crystal, space group, case, functional, DOS within ~0.2 eV of E_F [states/eV per atom]
Au6Nb2Ta, R-3m, at 4 gigapascals, DFT (r2SCAN), 0.268